Computed values

In2TeS, sheet by PBE+D3(BJ) -> mixing enthalpy ΔH_mix with respect to InS and InTe in the same 2D structure 4.806 meV atom⁻¹
In4TeS3, sheet by PET-OMAD-S (machine-learned potential) -> mixing enthalpy ΔH_mix with respect to InS and InTe in the same 2D structure 5.394 meV atom⁻¹